First-principles data

compound & symmetry & system & functional & remark & result \\
\hline
shorted MIM structure with rhodium-terminated RhAl(001) plates and a (001)-oriented P4mm PbTiO$_3$ insulator & - & 17 cation planes thick, ending in PbO, CsCl-type RhAl strained to fit the film, abrupt single-domain model & r2SCAN+rVV10 & not checked against measurements & lower principal epitaxial strain of the electrode on the film (tensile positive) -7.8 %; first principal strain ε$_1$ of the electrode lattice-matched to the film (tension positive) -7.8 % \\
gaseous GeBrI3 & - & name: bromotriiodogermane & ωB97M-V//ωB97X-D3(BJ) & - & change in cation energy upon geometry optimization from the neutral structure (cation rearranges) -0.56 eV; anion relaxation energy (E$_{relaxed}$ − E$_{neutral}$ geometry) -0.86 eV \\
amorphous SiO2 with 4.1 OH per nm² & - & etch step (*O)SiF3 + CH2F2(g) → *OCH2F + SiF4(g) (CH2F2 breaking the last Si-O back bond; once the site has reacted with 2 HF), at the Si that starts bonded to F at 1.56, F at 1.57, F at 1.57 and O at 1.60 Å, whose 1.60 Å bond breaks, 1.45 nm² cell & HSE06-D3(BJ)//r2SCAN+rVV10 with a CCSD(T) cluster correction & not checked against measurements; one patch of a glass that a learned potential made; one site of one small amorphous model; the surface is metastable, as it has a lower form & E$_{ads}$ of the reactant (negative if bound) -0.29 eV; reaction energy from separated reactants to separated products 0.11 eV; E(adsorbed products) − E(separated reactants) -0.22 eV \\
($\bar{1}$11)-oriented monoclinic HfO$_2$ after surface hydroxylation (2.3 × 10¹⁴ terminal and 2.3 × 10¹⁴ bridging OH groups/cm²) & - & C atom (bonded to H, C and N; 1.5 Å above the adsorbate-free surface's top heavy atom) of intact adsorbed imidazole, coverage 0.76 per nm² & HSE06 ΔSCF on r2SCAN+rVV10 geometries & not checked against measurements & core-level C 1s binding-energy shift (relative to C bonded to H, C and N in gaseous imidazole, 1.37 and 1.37 Å from its heavy neighbours) 0.40 eV \\
amorphous InGaZnO$_4$ & - & O atom (bonded to 2 In and 2 Ga; 3.97 Å from the defect) at an O vacancy (charge +2; the missing O was bonded to 2 In and 1 Zn; nearest metals Zn at 2.1 Å, In at 2.2 Å, In at 2.4 Å, Ga at 3.1 Å and Ga at 3.4 Å) & DFT-r2SCAN & such values missed their lab check; a learned potential made the glass & NQCC C_Q for ¹⁷O -3.34 MHz; electric field gradient asymmetry parameter 0.45 \\
slab of hexagonal wurtzite Al$_{0.67}$Sc$_{0.33}$N(0001) in contact on both sides with the N-terminated surface of short-circuited WN(0001) electrodes & - & 8 cation planes thick, ordered alloy with zigzag chains of the rarer cation, NiAs-type WN strained to fit the film, abrupt single-domain model & PBEsol on r2SCAN+rVV10 geometries & the same calculation in HSE06 missed its lab check; an electrode reconstructed; a band edge is near the Fermi level in r2SCAN+rVV10, so carriers may spill into the film & Φ$_n$ (P pointing away from the interface) 2.25 eV; conduction-band offset from the electrode Fermi level (P toward the interface) 2.61 eV; Φ$_p$ (P pointing away from the interface) 0.60 eV; hole barrier Φ$_h$ at the interface with positive bound polarization charge 0.24 eV \\
rs-Al$_{0.67}$Sc$_{0.33}$N doped with 12.5 cat.% Mg and compensated by V_N on 4.17% of the N sites & - & stress-free, one quasi-random Al26Sc16Mg6N46 cell & DFT-r2SCAN & not checked against measurements & unit-cell dimension a 4.271 Å \\
4H-silicon carbide & - & O-H pair (O$_\text{C}$–H$_\text{i}$), 4H polytype, charge 0, spin 1/2, on the quasi-cubic site of C, about C1 symmetry, nucleus: Si with 4 C at 1.86 to 1.89 Å, 2.93 Å from the atom with the most spin & DFT-HSE06 & this charge is never the stable one & Voronoi spin population of the atom 0.029 electrons; s-orbital spin population in the atom's PAW sphere 0.002 electrons; p-orbital spin population in the atom's PAW sphere 0.005 electrons; N$_d$↑ − N$_d$↓ in the atom's PAW sphere 0.005 electrons \\
ScAl & Pm$\bar{3}$m & F diffusing interstitially & RPBE on rescaled r2SCAN geometries & not checked against measurements & E$_m$ (3D diffusion, without ZPE) 0.86 eV; 3D diffusion barrier with r2SCAN zero-point correction 0.87 eV \\
β-Si3N4(0001) with 6.0 NH2 and 6.0 NH per nm² & - & reaction N-H* + SiH2(NEt2)2 → N-SiH(NEt2)2* + H2 (first ligand exchange), 1.50 nm² cell & HSE06-D3(BJ)//r2SCAN+rVV10 with a ωB97M-V cluster correction & not checked against measurements & E$_{ads}$ before reaction (negative = bound) -0.74 eV; reaction energy from separated reactants to separated products -1.06 eV; ΔE$_{rxn}$ from separated reactants to products still adsorbed on the surface -1.13 eV; volatile by-product desorption energy 0.07 eV \\
Ta_Ni at the Σ3 (112)[1$\bar{1}$0] STGB in CsCl-type NiAl & - & substituting for Ni 2.4 Å from the boundary plane, one solute atom per 0.80 nm² & DFT-r2SCAN & not checked against measurements & impurity segregation energy with respect to a substitutional lattice site in bulk NiAl (negative if bound) -0.17 eV \\
bilayer α-In$_2$Se$_3$ with oppositely polarized layers (tetrahedral sides outward) sliding from AbBcA BaCcB into AbBcA CbAaC registry & - & under a vertical pressure of 0.5 GPa, sites lettered from the bottom, anions in capitals & r2SCAN+rVV10 & not checked against measurements & magnitude of the electrostatic potential step across a lone α-In2Se3 layer on this lattice 1.364 V; C$_{11}$ (2D, monolayer) 75.8 N/m; C$_{12}$ (2D, monolayer) 30.2 N/m \\